Calculated properties

Within a mean-field microkinetic model on optB88-vdW//rev-vdW-DF2 (worse than guessing on published processes), the thermal Ir ALD process (precursor: Ir(C2H4)2(C5H5), reactant: O3, substrate: Ir(100)) (doses: 10 Pa for 2 s then 100 Pa for 10 s, with 5 s purges) (remark: this model missed its lab check; the model has no sink for the precursor's carbon, so any that stays limits growth; self-limited growth) is found to have a net GPC (Ir, 100 °C) of 2.0 atoms/nm², a net GPC (Ir, 200 °C) of 2.5 atoms/nm² and a net GPC (Ir, 300 °C) of 2.4 atoms/nm².